DFT results

adsorbate-free W(110), surface W atom (bonded to 10 W, and to O of the adsorbate; 0.1 Å above the adsorbate-free surface's top heavy atom; one of 4 alike) beside reacted MeSO3H (split into CH3O2S (on W) and OH (on W)), adsorbate coverage of 0.88 per nm² | r2SCAN on r2SCAN+rVV10 geometries (remark: other products may be lower) | W Bader charge (ground state): 0.25 e | final-state partial charge on W from Bader analysis, including the charge of the core hole: -0.30 e | max–min spread in initial-state W 4f7/2 chemical shifts among like atoms: 0.10 eV